Compound; Case; Method; Remark; IR band intensity per simulation cell (electric field along the surface normal) [km/mol]
α-cristobalite SiO2(101) with 4.9 single silanols per nm²; band of the antisymmetric Si-O stretch of O bonded to two Si (one mode per cell) at the reacting site before the step O-SiMe3* + ZrCl4 → O-ZrCl3* + SiMe3Cl (earlier: SiMe3(NMe2) binds at O-H and loses NMe2 as HNMe2), 1.6 nm² cell; rev-vdW-DF2; not checked against measurements; 340
β-Si₃N₄(0001) with 6.0 NH₂/nm² and 6.0 NH/nm²; band of the antisymmetric N-H stretch of weakly hydrogen-bonded NH2 bonded to Si (one mode per cell) at the reacting site before the step N-H* + SiCl4 → N-SiCl3* + HCl, simulation cell of 1.5 nm²; r2SCAN+rVV10; not checked against measurements; 3.7
Si(110) slab with H atoms on the remaining surface sites; band of the antisymmetric Si-H stretch of SiH3 bonded to Ge (one mode per cell) at the reacting site after the step SiH4(g) → SiH3* + H* (at two bonded surface atoms (bare Ge and bare Ge)), simulation cell of 1.3 nm²; DFT (PBEsol); "not checked against measurements; the product may have lower forms"; 0.0